First-principles data

compound; space group; system; functional; remark; result; observed
bismuth orthotantalate; P1̄; ruthenium replacing tantalum (site 1 of 2), site fraction 1/4; BLYP; doubtful: differences from other cells or methods may come from unequal k-meshes, smearings or other settings; largest single-site spin moment (m_max) 1.712 μ_B; -
elemental iron(111); Fm3̄m; 5.9 Å thick film; optB86b-vdW+SOC; doubtful; largest single-site spin moment (m_max) 1.166 μ_B; -
TaPO₅; P4/nmm; neutral vacancy on the phosphorus sublattice, 28-atom supercell; r²SCAN+rVV10; doubtful: differences from other cells or methods may come from unequal k-meshes, smearings or other settings; largest single-site spin moment (m_max) 1.079 μ_B; -
GdTaO4; P2/c; -; DFT (r2SCAN); -; largest single-site spin moment (m_max) 6.752 μ_B; -
cesium europium sulfide CsEuS₂; R3̄m; (112̄0) surface, 8.3 Å thick film; DFT (r2SCAN); -; largest single-site spin moment (m_max) 6.195 μ_B; -
cesium vanadium oxide Cs₂V₅O₁₃; I4mm; -; SOGGA11; -; largest single-site spin moment (m_max) 0.665 μ_B; -
vanadium(IV) oxyfluoride; Cc; -; TM; -; largest single-site spin moment (m_max) 1.010 μ_B; -
gadolinium vanadium oxide GdVO₃; Pnma; -; hybrid DFT (HSE06); not the ground state; largest single-site spin moment (m_max) 6.937 μ_B; -
hafnium zirconium vanadium sulfide HfZrVS₆; Cm; 2D form, 1-layer-thick film; HSEsol; -; largest single-site spin moment (m_max) 1.073 μ_B; -
titanium chromium manganese oxide TiCr₂MnO₈; Cm; -; r²SCAN0; -; "largest single-site spin moment (m_max) 2.653 μ_B; E_mix (ref. Cr₃MnO₈ and Ti₃MnO₈, both Cm) -0.522 meV/atom"; -
theta-Al2O3; C2/m; Mo substituting for Al (6-fold site), 1 in 12; r²SCAN+rVV10; doubtful: differences from other cells or methods may come from unequal k-meshes, smearings or other settings; largest single-site spin moment (m_max) 1.907 μ_B; -
MoInO4; P21/c; -; DFT (LDA); -; largest single-site spin moment (m_max) 0.320 μ_B; -
intermetallic CoPdNi₂(100); I4̄m2; 5.4 Å thick film; rMS-RPBEl; -; largest single-site spin moment (m_max) 2.134 μ_B; -
BaAgTeF; P4/nmm; cadmium replacing silver, dopant: Cd, 25%; DFT (PBEsol); doubtful; largest single-site spin moment (m_max) 0.113 μ_B; -
ferric fluoride; I4₁/amd; -; r²SCAN+rVV10; -; largest single-site spin moment (m_max) 4.151 μ_B; FeF3 (pyrochlore, Fd-3m): ordered moment = 3.32 μB (for Fe, neutron diffraction)
YFe2O4; C2/m; -; DFT (r2SCAN); -; largest single-site spin moment (m_max) 3.671 μ_B; -
intermetallic MnFeNiGa; F4̄3m; mercury replacing gallium, site fraction 1/8; DFT (r2SCAN); -; largest single-site spin moment (m_max) 3.511 μ_B; -
sodium strontium ruthenium oxide NaSr₃RuO₆; R3̄c; neutral vacancy on the sodium sublattice, 44-atom supercell; DFT (PBEsol); not the ground state; largest single-site spin moment (m_max) 1.555 μ_B; -
Ca₂ZnSi₂O₇; P4̄2₁m; bismuth replacing zinc, site fraction 1/4; DFT (PBEsol); doubtful: two programs disagree under PBEsol; largest single-site spin moment (m_max) 0.327 μ_B; -
calcium cobalt fluoride CaCoF₄; I4₁/a; -; DFT (LDA); -; largest single-site spin moment (m_max) 2.737 μ_B; -
CsMnBiCl6; P312; (11-20) surface, 10.2 Å film; DFT (PBEsol); -; largest single-site spin moment (m_max) 4.382 μ_B; -
ScSbNi2O6; R3; V substituting for Ni (site 2 of 2), 1 in 8; DFT (r2SCAN); doubtful: two programs disagree under PBEsol; largest single-site spin moment (m_max) 2.408 μ_B; -
gadolinium yttrium copper oxide GdY₃Cu₂O₈; Amm2; -; hybrid DFT (HSE06); doubtful; largest single-site spin moment (m_max) 6.840 μ_B; -
barium cobalt fluoride BaCo₂F₆; P3̄1m; (112̄0) surface, 5.3 Å thick film; r²SCAN+rVV10; -; largest single-site spin moment (m_max) 2.605 μ_B; -